Calculated properties

Ag₄FeHf₅ [#123] was studied in rev-vdW-DF2 (remark: doubtful: it includes the strain energy of another functional's geometry), where its E_form equals -0.05 eV/atom.
Within r²SCAN, Sc5SeO4 [R-3m] is found to have an E_form of -2.76 eV/atom.
Within r²SCAN, Ta3ZnN [Cmcm] is found to have an E_form of -0.62 eV/atom.
Cu2CdSiS2Se2 [C2] was studied in PBEsol, where its E_form equals -0.46 eV/atom.
Within HSE06, Sn₂Co₄Ru₃ [#164] (remark: not the ground state; doubtful: this method may have relaxed the cell to another structure than the given one) is found to have an E_form of -0.05 eV/atom.
Ag₃ZnTi₄Zr₄ [#107] was studied in r²SCAN, where its E_form equals -0.07 eV/atom.
CuNi₆Os [#123] was studied in PBEsol, where its E_form equals 0.05 eV/atom.
Within PET-OMat-S (machine-learned potential), SnMn₃ [#223] (remark: not the ground state) is found to have an E_form of 0.18 eV/atom.
Ni₅PdFeMn [#38] was studied in LDA (remark: doubtful: it includes the strain energy of another functional's geometry), where its E_form equals 0.01 eV/atom.
GaMnTaC [#187] was studied in PBEsol, where its E_form equals -0.33 eV/atom.
Au2HgSiS3Se [Cm] was studied in PBEsol, where its E_form equals -0.20 eV/atom.
Within r²SCAN, PdTi₂Sb₃ [#115] is found to have an E_form of -0.44 eV/atom.
Au₂Ni₅FeN₂ [#139] was studied in r²SCAN (remark: doubtful), where its E_form equals -0.10 eV/atom.
Within r²SCAN+D3(BJ), In₂GeTe [#122] is found to have an E_form of -0.23 eV/atom.
Within PBEsol, Ga₅Fe₁₀Si [#71] is found to have an E_form of -0.17 eV/atom.
Within mBEEF, NpSb [#123] is found to have an E_form of -0.05 eV/atom.